Computed values

DFT (r2SCAN) run on ScLaSe3 (space group P21/m) finished: vt (polycrystal) = 2.111 km s⁻¹, θD from elastic constants = 232.7 K
DFT (r2SCAN) run on aluminum(II) oxide (AlO) (space group Imm2), on the lattice of GaO finished: vt (polycrystal) = 4.642 km s⁻¹, θD from elastic constants = 618.2 K
PET-MAD-S 1.6 (machine-learned potential) run on beryllium silicon nitride (BeSiN2) (space group Pca2_1) finished: vt (polycrystal) = 7.142 km s⁻¹, θD from elastic constants = 1143 K
Stillinger-Weber (force field) run on Hg3S2Te (space group Cc), P1 order finished: vt (polycrystal) = 1.546 km s⁻¹, θD from elastic constants = 171.1 K